Calculated properties

1. bare tetragonal W2N(001), of the β-Mo2N type versus amorphous HfO2 with 6.7 OH per nm², initial uptake of tetrakis(dimethylamido)hafnium with no inhibitor, precursor at 10 Pa: transition-state theory on optB88-vdW//r2SCAN+rVV10 (no better than guessing on published processes) (remark: r2SCAN+rVV10 missed its lab check on sticking probabilities; first steps on ideal surfaces, not a film's selectivity; one patch of a glass that a learned potential made; the slab has a lower form; this approach missed its lab check on selectivity; uptake on W2N(001) may be too high) log₁₀ of the uptake-rate ratio of W$_{2}$N(001) to HfO$_{2}$ at 150 °C 0.0, log₁₀ of the uptake-rate ratio of W$_{2}$N(001) to HfO$_{2}$ at 250 °C 0.0, log₁₀ of the uptake-rate ratio of W$_{2}$N(001) to HfO$_{2}$ at 350 °C 0.0